Task: estimate the DFT (PBEsol) result for Hf5Zn3 in P4/mmm (-3% biaxial strain in the (001) plane) (remark: doubtful).
Answer: elastic strain energy 7.376 meV atom⁻¹

Q: What does DFT (PBEsol) give for rock-salt TlCl in Fm-3m (-2% biaxial strain in the (110) plane)?
A: The elastic strain energy is 2.883 meV atom⁻¹ and the direction-averaged in-plane stress σ_ip (positive for tension) is -0.702 GPa.

Task: estimate the r2SCAN meta-GGA result for Pb4CdTe5 in I4/mmm (+1% biaxial strain in the (001) plane).
Answer: elastic strain energy 2.095 meV atom⁻¹ and direction-averaged in-plane stress σ_ip (positive for tension) 1.022 GPa

Task: estimate the PET-OMAD-S (machine-learned potential) result for ZnS in P3m1 (+2% biaxial strain in the (10-10) plane).
Answer: elastic strain energy 6.263 meV atom⁻¹ and direction-averaged in-plane stress σ_ip (positive for tension) 2.595 GPa

Q: What does DFT (PBEsol) give for Au5Sn in R32 (-4.5% biaxial strain in the (11-20) plane, other dimensions held) (remark: doubtful)?
A: The elastic strain energy is 83.83 meV atom⁻¹.

Task: estimate the DFT (PBEsol) result for KLaSn2O6 in P4/mmm (+2.4% uniaxial strain along [100], other dimensions held).
Answer: elastic strain energy 6.121 meV atom⁻¹ and axial stress under uniaxial loading (tensile positive) 6.249 GPa

Q: What does HSE12s+SOC give for ordered SrAgP0.5Sb0.5 in P-6m2 (+4.5% biaxial strain in the (10-10) plane)?
A: The elastic strain energy is 27.39 meV atom⁻¹ and the direction-averaged in-plane stress σ_ip (positive for tension) is 3.432 GPa.

Task: estimate the MACE-MPA-0 (machine-learned potential) result for BaCaTi2O6 in Amm2 (+1.5% biaxial strain in the (010) plane).
Answer: elastic strain energy 4.494 meV atom⁻¹ and direction-averaged in-plane stress σ_ip (positive for tension) 3.642 GPa

Task: estimate the PET-MAD-S 1.6 (machine-learned potential) result for Sr2IrPtGa4 in Amm2 (-0.75% biaxial strain in the (001) plane).
Answer: elastic strain energy 1.132 meV atom⁻¹ and direction-averaged in-plane stress σ_ip (positive for tension) -1.117 GPa

Task: estimate the r2SCAN+D3(BJ) result for ε-TeI4 (-2.4% biaxial strain in the (001) plane).
Answer: elastic strain energy 3.786 meV atom⁻¹ and direction-averaged in-plane stress σ_ip (positive for tension) -0.629 GPa

Q: What does DFT (PBEsol) give for Sc6WO12 in R-3 (+1.2% biaxial strain in the (0001) plane)?
A: The elastic strain energy is 2.804 meV atom⁻¹ and the direction-averaged in-plane stress σ_ip (positive for tension) is 3.588 GPa.

Q: What does MACE-MPA-0 (machine-learned potential) give for Y6PbGe3Si4 in P1 (-4.5% biaxial strain in the (001) plane)?
A: The elastic strain energy is 43.54 meV atom⁻¹ and the direction-averaged in-plane stress σ_ip (positive for tension) is -7.194 GPa.

Task: estimate the SevenNet-0 (machine-learned potential) result for Zr5Te4 in I4/m (+1.6% biaxial strain in the (001) plane, other dimensions held).
Answer: elastic strain energy 4.579 meV atom⁻¹ and direction-averaged in-plane stress σ_ip (positive for tension) 1.854 GPa

Q: What does PET-OMAD-S+D3(BJ) (machine-learned potential) give for Al3B4P5As2 in Imm2 (-1.5% biaxial strain in the (010) plane)?
A: The elastic strain energy is 5.745 meV atom⁻¹ and the direction-averaged in-plane stress σ_ip (positive for tension) is -4.058 GPa.

Q: What does PET-MAD-S 1.6 (machine-learned potential) give for Zr2Ti2MoC4 in Cm (-4.5% biaxial strain in the (001) plane)?
A: The elastic strain energy is 78.14 meV atom⁻¹ and the direction-averaged in-plane stress σ_ip (positive for tension) is -24.44 GPa.

Q: What does PET-OMat-S (machine-learned potential) give for V3Cr3Ge2 in Pmm2 (+4.5% shear strain between [010] and [001])?
A: The elastic strain energy is 8.614 meV atom⁻¹ and the shear stress is 4.794 GPa.

Q: What does PET-OMat-S+D3(BJ) (machine-learned potential) give for ordered In0.5Ga0.25Al0.25N in Amm2 (+0.5% uniaxial strain along [100])?
A: The elastic strain energy is 0.215 meV atom⁻¹ and the axial stress under uniaxial loading (tensile positive) is 1.036 GPa.

Q: What does MACE-MPA-0 (machine-learned potential) give for BaCuSO in Pmmm (-0.75% uniaxial strain along [001])?
A: The elastic strain energy is 0.213 meV atom⁻¹ and the axial stress under uniaxial loading (tensile positive) is -0.440 GPa.

Q: What does MACE-MPA-0 (machine-learned potential) give for WMoP2Sb2 in Cm (+2.4% biaxial strain in the (001) plane)?
A: The elastic strain energy is 12.96 meV atom⁻¹ and the direction-averaged in-plane stress σ_ip (positive for tension) is 4.765 GPa.

Task: estimate the r2SCAN meta-GGA result for BaTi2O5 in Pnma (-0.8% uniaxial strain along [010]).
Answer: elastic strain energy 0.486 meV atom⁻¹ and axial stress under uniaxial loading (tensile positive) -1.353 GPa

Task: estimate the SevenNet-0 (machine-learned potential) result for La2P in I4/mmm (-2.25% biaxial strain in the (001) plane).
Answer: elastic strain energy 5.805 meV atom⁻¹ and direction-averaged in-plane stress σ_ip (positive for tension) -1.596 GPa

Q: What does DFT (PBEsol) give for Ti4AlN3 in P6_3/mmc (+3% biaxial strain in the (10-10) plane, other dimensions held)?
A: The elastic strain energy is 28.66 meV atom⁻¹ and the direction-averaged in-plane stress σ_ip (positive for tension) is 13.10 GPa.

Task: estimate the rev-vdW-DF2 result for Sn2ZnCdTe4 in P3m1 (-1% biaxial strain in the (0001) plane).
Answer: elastic strain energy 1.348 meV atom⁻¹ and direction-averaged in-plane stress σ_ip (positive for tension) -0.567 GPa

Task: estimate the PET-OMat-S (machine-learned potential) result for Mn2N in Pnnm (-1% biaxial strain in the (001) plane).
Answer: elastic strain energy 1.997 meV atom⁻¹ and direction-averaged in-plane stress σ_ip (positive for tension) -3.288 GPa

Task: estimate the GFN1-xTB (tight binding) result for Sn3Ge2 in Imm2 (-0.5% uniaxial strain along [001]).
Answer: elastic strain energy 0.095 meV atom⁻¹ and axial stress under uniaxial loading (tensile positive) -0.186 GPa

Q: What does r2SCAN meta-GGA give for Zr8V in I4/mmm (-1.5% biaxial strain in the (001) plane) (remark: doubtful)?
A: The elastic strain energy is 3.962 meV atom⁻¹.

Q: What does r2SCAN meta-GGA give for SrMg2Hg2 in I4/mmm (+0.8% biaxial strain in the (100) plane) (remark: doubtful: the k-mesh, or the interpolation on it, may be too coarse)?
A: The elastic strain energy is 0.284 meV atom⁻¹ and the direction-averaged in-plane stress σ_ip (positive for tension) is 0.252 GPa.

Task: estimate the rigid-ion Morse (force field) result for LiNbO3-type ZnSnO3 in R3c (+0.75% biaxial strain in the (11-20) plane).
Answer: elastic strain energy 1.296 meV atom⁻¹ and direction-averaged in-plane stress σ_ip (positive for tension) 2.457 GPa

Q: What does MACE-MPA-0 (machine-learned potential) give for YFeIrSi2 in I-4m2 (-1% biaxial strain in the (001) plane)?
A: The elastic strain energy is 2.623 meV atom⁻¹ and the direction-averaged in-plane stress σ_ip (positive for tension) is -2.684 GPa.

Task: estimate the r2SCAN meta-GGA result for Cu3AsS4 in I-42m (+2.4% biaxial strain in the (100) plane, other dimensions held) (remark: doubtful).
Answer: elastic strain energy 10.23 meV atom⁻¹

Task: estimate the r2SCAN+D3(BJ) result for SnPt2S4Se2 in P3m1 (+0.75% biaxial strain in the (0001) plane).
Answer: elastic strain energy 1.356 meV atom⁻¹ and direction-averaged in-plane stress σ_ip (positive for tension) 1.408 GPa

Q: What does SevenNet-l3i5 (machine-learned potential) give for HgTl2PbBr4 in C2/m (-1.5% biaxial strain in the (100) plane, other dimensions held) (remark: doubtful: it relaxed to a cell whose proportions differ from the given one's by over 8%)?
A: The elastic strain energy is 0.790 meV atom⁻¹ and the direction-averaged in-plane stress σ_ip (positive for tension) is -0.236 GPa.